Computed values

At the HSE06 on r2SCAN geometries level, an O atom (bonded to 1 In and 2 Ga; 2.85 Å from the defect) at an O vacancy holding one H (charge +1; as H on metal; the missing O was bonded to 2 Ga and 1 Zn; nearest metals Ga at 1.8 Å, Ga at 1.9 Å, Zn at 2.6 Å, Zn at 3.0 Å and Zn at 3.2 Å) in amorphous InGaZnO4 with a low mass density of 5.24 g cm⁻³ (remark: such values missed their lab check; a learned potential made the glass) shows a C_Q(¹⁷O) of 7.02 MHz.